Simulation summary

With r²SCAN, we obtain for Sc4Hf4CoIr3Cu4 (No. 215) (remark: doubtful: it includes the strain energy of another functional's geometry) a mixing energy relative to ScHfIrCu and ScHfCoCu in the F-43m structure of 9.589 meV/atom.

Calculations on Sc2Hf2CoIrCu2 (No. 115) with RPA@r²SCAN (remark: doubtful: it includes the strain energy of another functional's geometry) yield a mixing energy relative to ScHfIrCu and ScHfCoCu in the F-43m structure of 2.933 meV/atom.